Computed values

Compound	Symmetry	Theory	Remark	Result
Ba1 Ca1 Ge1 S4	P21/m, no. 11	r2SCAN+rVV10	-	percent change in lattice parameter a per 1% change in volume 0.36; Δb/b (%) per 1% ΔV/V 0.40; Δc/c (%) per 1% ΔV/V 0.22
Cr1 La3 O6 S3 W1	P63/m, no. 176	DFT-r2SCAN	-	percent change in lattice parameter a per 1% change in volume 0.33; Δc/c (%) per 1% ΔV/V 0.35
Sr3AlAs3	Cmce	r2SCAN+rVV10	-	percent change in lattice parameter a per 1% change in volume 0.35; Δb/b (%) per 1% ΔV/V 0.36; Δc/c (%) per 1% ΔV/V 0.30
Sr3CaCu4O8	Pmmm	DFT-r2SCAN	In frozen waves, with the same functional and other k-points, the mode nearest to the one at 484 cm⁻¹ lies at 505, so that frequency is doubtful	percent change in lattice parameter a per 1% change in volume 0.54; Δb/b (%) per 1% ΔV/V 0.23; Δc/c (%) per 1% ΔV/V 0.23
LaMgSi2	I41/amd	DFT-r2SCAN	-	percent change in lattice parameter a per 1% change in volume 0.36; Δc/c (%) per 1% ΔV/V 0.27
Ge1 O4 Ti1	Cmmm, no. 65	DFT-r2SCAN	-	percent change in lattice parameter a per 1% change in volume 0.41; Δb/b (%) per 1% ΔV/V 0.41; Δc/c (%) per 1% ΔV/V 0.19
marcasite-type RuAs2	Pnnm	DFT-r2SCAN	-	percent change in lattice parameter a per 1% change in volume 0.24; Δb/b (%) per 1% ΔV/V 0.29; Δc/c (%) per 1% ΔV/V 0.46
Mg1 O8 Zn7	Cm, no. 8	DFT-r2SCAN	-	percent change in lattice parameter a per 1% change in volume 0.35; Δb/b (%) per 1% ΔV/V 0.33; Δc/c (%) per 1% ΔV/V 0.33
Cs1 Mn1 Se3 Sm1	Cmcm, no. 63	r2SCAN+rVV10	-	percent change in lattice parameter a per 1% change in volume 0.24; Δb/b (%) per 1% ΔV/V 0.56; Δc/c (%) per 1% ΔV/V 0.20
N2 Se1 Zr2	P63/mmc, no. 194	DFT-r2SCAN	-	percent change in lattice parameter a per 1% change in volume 0.31; Δc/c (%) per 1% ΔV/V 0.38
LaPt2Si2	P4/nmm	DFT-r2SCAN	-	percent change in lattice parameter a per 1% change in volume 0.37; Δc/c (%) per 1% ΔV/V 0.27
N1 Sr2	R-3m, no. 166	r2SCAN+rVV10	-	percent change in lattice parameter a per 1% change in volume 0.24; Δc/c (%) per 1% ΔV/V 0.51
O3 Sn2	R-3, no. 148	r2SCAN+rVV10	-	percent change in lattice parameter a per 1% change in volume 0.05; Δc/c (%) per 1% ΔV/V 0.89
MgSb2O6	P42/mnm	DFT-r2SCAN	-	percent change in lattice parameter a per 1% change in volume 0.39; Δc/c (%) per 1% ΔV/V 0.23
Dy1 Mg1 Sn1	I4/mmm, no. 139	DFT-r2SCAN	-	percent change in lattice parameter a per 1% change in volume 0.33; Δc/c (%) per 1% ΔV/V 0.35
black dioptase (CuSiO3)	R-3	DFT-r2SCAN	-	percent change in lattice parameter a per 1% change in volume 0.29; Δc/c (%) per 1% ΔV/V 0.42